rhombohedral GaAl₆PAs₆ (No. 160), neutral As antisite on the Al site (AsAl) (site 3 of 6), 42-atom supercell, elemental reference states by GGA-PBEsol → defect formation energy 2.2 eV
orthorhombic Cr₂Ir₃B₅ (No. 44), neutral Ir vacancy (VIr) (4-fold site), 50-atom supercell, elemental reference states by DFT-LDA (remark: doubtful: it includes the strain energy of another functional's geometry) → defect formation energy 4.0 eV
monoclinic Rh₂Ni₅Al₇ (No. 10), neutral Ni antisite on the Al site (NiAl) (site 4 of 4), 28-atom supercell, elemental reference states by GGA-PBEsol → defect formation energy 1.6 eV
orthorhombic ordered In₀.₇₅Ga₀.₂₅Sb (No. 25), neutral Sb vacancy (VSb) (next to 1 Ga and 3 In), 32-atom supercell, elemental reference states by vdW-DF-cx (remark: doubtful: it includes the strain energy of another functional's geometry) → defect formation energy 2.1 eV
tetragonal MgTi₂Pd₉ (No. 123), neutral Ti vacancy (VTi), 48-atom supercell, elemental reference states by GGA-PBEsol → defect formation energy 4.3 eV
trigonal ordered Ta₀.₅Nb₀.₅WS₄ (No. 156), neutral W vacancy (VW) (site 1 of 2), 36-atom supercell, elemental reference states by rVV10 → defect formation energy 4.8 eV
Ca5Zn2Sb (Fmmm), neutral Ca vacancy (14-fold site), 32-atom cell, from the pure elements by GGA-PBEsol → defect formation energy 1.0 eV
BaTeSe2 (C2/c), neutral Te-on-Se antisite, 32-atom cell, from the pure elements by PET-MAD-S 1.6 (machine-learned potential) → defect formation energy 0.4 eV
orthorhombic ordered Ba₀.₅Ca₀.₅HfO₃ (No. 44), neutral O vacancy (VO) (site 3 of 3), 30-atom supercell, elemental reference states by GGA-PBEsol → defect formation energy 6.6 eV
triclinic ordered GaSe₀.₃₇₅S₀.₆₂₅ (No. 1), neutral S antisite on the Se site (SSe) (site 1 of 3), 32-atom supercell, elemental reference states by PBEsol+D3(BJ) (remark: doubtful: it includes the strain energy of another functional's geometry) → defect formation energy -0.4 eV
tetragonal Nb₃Ru₄Cu (No. 139), neutral Nb vacancy (VNb) (8-fold site), 32-atom supercell, elemental reference states by PET-OMAD-S (machine-learned potential) → defect formation energy 2.7 eV
tetragonal Ir₂CuZn (No. 99), neutral Cu vacancy (VCu), 32-atom supercell, elemental reference states by r2SCAN meta-GGA → defect formation energy 1.1 eV
rhombohedral La₂Rh₃Zn (No. 166), neutral Zn antisite on the Rh site (ZnRh), 24-atom supercell, elemental reference states by PET-MAD-S 1.6 (machine-learned potential) → defect formation energy 0.6 eV
tetragonal Y₂Pt₃CuGa₄ (No. 115), neutral Pt antisite on the Ga site (PtGa) (site 3 of 3), 30-atom supercell, elemental reference states by r2SCAN meta-GGA → defect formation energy 0.6 eV
rhombohedral niobium gallium carbide (No. 160), neutral Ga vacancy (VGa), 28-atom supercell, elemental reference states by GGA-PBEsol → defect formation energy 3.0 eV
Sn2WMo2S10 (P1), neutral W-on-Mo antisite, 30-atom cell, from the pure elements by r2SCAN meta-GGA (remark: doubtful: it includes the strain energy of another functional's geometry) → defect formation energy 0.2 eV
tetragonal ordered In₀.₈Ga₀.₂P (No. 82), neutral interstitial H atom (Hᵢ), 30-atom supercell, elemental reference states by HSE06 hybrid DFT (remark: doubtful: it includes the strain energy of another functional's geometry) → defect formation energy 2.2 eV
trigonal Ba₃ScZr₂O₉ (No. 164), neutral Ba antisite on the Zr site (BaZr), 30-atom supercell, elemental reference states by MS-B86bl (remark: doubtful: it includes the strain energy of another functional's geometry) → defect formation energy 7.6 eV
tetragonal Y₂Pt₅Si₂ (No. 123), neutral Pt vacancy (VPt) (next to 2 Si), 36-atom supercell, elemental reference states by PET-MAD-S 1.6 (machine-learned potential) → defect formation energy 1.9 eV
cubic TaAl₇ (No. 225), neutral Al vacancy (VAl) (next to 12 Al), 64-atom supercell, Al-rich conditions by optB88-vdW (remark: doubtful: it includes the strain energy of another functional's geometry) → defect formation energy -0.5 eV
Li2SrSe2 (P-3m1), neutral Se vacancy, 30-atom cell, from the pure elements by HSE06 hybrid DFT (remark: doubtful: it includes the strain energy of another functional's geometry) → defect formation energy 4.9 eV
rhombohedral ordered ZrW₀.₅Mo₁.₅ (No. 166), neutral W antisite on the Zr site (WZr), 24-atom supercell, elemental reference states by r2SCAN meta-GGA → defect formation energy 1.7 eV
hexagonal Hf₆GaBi₂ (No. 189), neutral Hf antisite on the Bi site (HfBi), 27-atom supercell, elemental reference states by HSE06 hybrid DFT (remark: doubtful: it includes the strain energy of another functional's geometry) → defect formation energy 2.8 eV
rhombohedral ordered MoSSe₀.₅Te₀.₅ (No. 160), neutral Te antisite on the Se site (TeSe), 24-atom supercell, elemental reference states by rVV10 → defect formation energy 0.7 eV
rhombohedral RuAgBi₂O₆ (No. 146), neutral interstitial Cu atom (Cuᵢ), 30-atom supercell, elemental reference states by r2SCAN meta-GGA → defect formation energy 0.9 eV
monoclinic SrMg₇Al₅ (No. 8), neutral Al antisite on the Mg site (AlMg) (next to 4 Al, 9 Mg and 1 Sr), 26-atom supercell, elemental reference states by OFR2 (remark: doubtful: it includes the strain energy of another functional's geometry) → defect formation energy 0.2 eV
orthorhombic ordered Mg₀.₂₅Cd₀.₇₅S₀.₅Se₀.₅ (No. 38), neutral S vacancy (VS) (next to 2 Cd and 2 Mg), 32-atom supercell, elemental reference states by GGA-PBEsol → defect formation energy 3.3 eV
cubic Ca₆ZrSe₈ (No. 225), neutral interstitial H atom (Hᵢ), 30-atom supercell, elemental reference states by r2SCAN+D3(BJ) (remark: doubtful: it includes the strain energy of another functional's geometry) → defect formation energy 1.8 eV
tetragonal La₂RhBi₄ (No. 115), neutral Bi vacancy (VBi) (site 3 of 3), 28-atom supercell, elemental reference states by PET-OMAD-S (machine-learned potential) → defect formation energy 1.7 eV
tetragonal PdAuIn₄ (No. 123), neutral Au antisite on the Pd site (AuPd), 24-atom supercell, elemental reference states by r2SCAN meta-GGA → defect formation energy 0.6 eV
cubic Nb₆PdGa (No. 200), neutral Pd antisite on the Ga site (PdGa), 32-atom supercell, elemental reference states by r2SCAN meta-GGA → defect formation energy -0.1 eV
Ba2CdH6 (I4/mmm), neutral Ba-on-Cd antisite, 36-atom cell, from the pure elements by GGA-PBEsol (remark: doubtful) → defect formation energy 0.9 eV